Within r2SCAN+rVV10, C30H24O4P2 (P-1, no. 2) is found to have a m_h* (∥ c) of 10 m_0.